First-principles data

1. Si(100)-2×1 fully covered by F-Si-Si-F dimers, one impact of a neutral 5 eV Cl atom, incident at 0° to the surface normal, trajectory 1.31 Å and 0.63 Å from two Si atoms at depths of 2.5 Å and 3.9 Å below the top respectively, 0 K slab: PBEsol on r²SCAN geometries (remark: not checked against measurements; one trajectory, not a mean) residual energy change of the relaxed slab with the Cl and everything it emitted, at rest, versus the pristine slab and the isolated projectile -2.18 eV
2. clean W(100), one impact of a neutral 15 eV He atom, incidence along the surface normal, lateral distance 1.46 Å to one W at the top and 1.59 Å to another W at the top, slab temperature 0 K: r²SCAN+rVV10 on r²SCAN geometries (remark: not checked against measurements; one trajectory, not a mean; too near zero to tell its sign) reaction energy for initial slab + free projectile → relaxed slab + outgoing species at rest -0.11 eV
3. bare Ru(0001), one impact of a neutral 75 eV Ar atom, incident along the normal, aimed at a point 0.1 Å from the middle of the widest gap between the top atoms, on a line that passes 1.46 Å from Ru at the top and 1.58 Å from Ru at the top, slab at 0 K: RPBE on r²SCAN geometries (remark: not checked against measurements; a longer run might end differently; not converged with the k-mesh; one trajectory, not a mean) reaction energy for initial slab + free projectile → relaxed slab + outgoing species at rest 3.36 eV
4. Si0.5Ge0.5(100)-(2×1), with one Cl on each dimer atom, one impact of a neutral 50 eV Ar atom, incident at 55° from the normal, on a line that passes 1.64 Å from Cl 2.0 Å above the top and 1.44 Å from Cl 1.9 Å above the top, slab at 0 K: PBEsol on r²SCAN geometries (remark: not checked against measurements; a longer run might end differently; one trajectory, not a mean) reaction energy for initial slab + free projectile → relaxed slab + outgoing species at rest 1.87 eV